Computed values

heavily carbon-doped AlP (F-43m, 1.5×10²¹ dopant atoms/cm³ on 6.25% of the phosphorus sites), periodic array of neutral dopants, at the undoped r2SCAN lattice, no spin-orbit coupling
functional: LAK on r2SCAN geometries
remark: the same calculation in HSE06 missed its lab check
calculated shift in bandgap energy from the undoped to the doped crystal (host-like band edges): -0.025 eV